Calculated properties

Calculations on Cd4SSe3 (space group Cm) with Stillinger-Weber (force field) yield a lowest zone-center optical phonon frequency (negative if imaginary) of 77.65 cm-1.
Calculations on Pb2Ge3 (space group R3m) with PBEsol (remark: metallic, and in good metals electrons carry most of the heat; the lattice part leaves out scattering by electrons, so may be too high) yield a lowest zone-center optical phonon frequency (negative if imaginary) of 21.75 cm-1, a mean κ_lat (T = 300 K) of 4.451 W/m·K, a lattice contribution to the thermal conductivity normal to the c axis at 300 K of 5.097 W/m·K and an average κL at 300 K (isotopically pure) of 4.520 W/m·K.
Calculations on ordered Mg0.5Zn0.5Se (space group #26) with PBEsol yield a lowest zone-center optical phonon frequency (negative if imaginary) of 47.36 cm-1, an average ε∞ of 5.873, a mean κ_lat (T = 300 K) of 9.776 W/m·K, an average κL at 300 K (isotopically pure) of 10.18 W/m·K and a long-wavelength index of refraction (isotropic average) of 2.423.
With PBEsol, we obtain for CaMnS2O8 (space group #12) (lattice fixed to that of CaCoS2O8) a lowest zone-center optical phonon frequency (negative if imaginary) of -66.31 cm-1.